Compound, Symmetry, Method, Result
cubic Mg4Ir7Sb6, "Im-3m, #229", r2SCAN, ε2 at 3 eV excluding the intraband (Drude) term 17; ε2 at 5 eV excluding the intraband (Drude) term 9.9
monoclinic Li2AcPuSe4, "P2/m, #10", r2SCAN+rVV10, Nv at 300 K 3.9e+20 cm⁻³; separation of the two highest valence bands in the VBM spin channel 0.00 eV; magnitude of the VBM offset between spin channels 0.03 eV